Computed values

formula  symmetry  case  functional  result
La₂NI  No. 194  -  r2SCAN  E_f -1.48 eV/atom
CuPt-type In₀.₅Ga₀.₅P  -  -  r2SCAN  κ_ph,a (300 K, r2SCAN BTE) 45.74 W m-1 K-1; r2SCAN lattice thermal conductivity κ_L in the b direction at 300 K from the phonon Boltzmann equation 45.74 W m-1 K-1; κ_ph ∥ c (300 K, BTE, r2SCAN) 42.45 W m-1 K-1; κ-weighted median phonon MFP (r2SCAN, BTE, 300 K) 332.1 nm; mean κ_lat at 300 K with no phonon–isotope scattering (r2SCAN phonon BTE) 45.84 W m-1 K-1; r2SCAN BTE 4ph share of heat-carrying phonon scattering at T = 300 K 20.1 %
Ni2Mn3O8  C2/m  -  r²SCAN+U with the gap of HSE06, with independent particles  imaginary refractive index k of the film at 248 nm 1.45; refractive index n of the film at 248 nm 2.91
Mn₃Al₂B₂  No. 10  (101̄) surface plane  r2SCAN  electron work function 4.19 eV